{"compound": "orthorhombic O4 Sn1 Zr1", "space_group": "No. 65", "method": "DD-r²SCANH with spin-orbit coupling", "bandgap difference (lowest direct − fundamental, DD-r2SCANH) [eV]": 0.00}
{"compound": "tetragonal N2 Sr1 Ti1", "space_group": "No. 129", "method": "DD-r²SCANH with spin-orbit coupling", "bandgap difference (lowest direct − fundamental, DD-r2SCANH) [eV]": 0.00}
{"compound": "P2Te4O13", "space_group": "P21/c", "method": "DD-r²SCANH with spin-orbit coupling", "bandgap difference (lowest direct − fundamental, DD-r2SCANH) [eV]": 0.00}
{"compound": "TiSn15H64", "space_group": "P1", "method": "DD-r²SCANH with spin-orbit coupling", "bandgap difference (lowest direct − fundamental, DD-r2SCANH) [eV]": 0.03}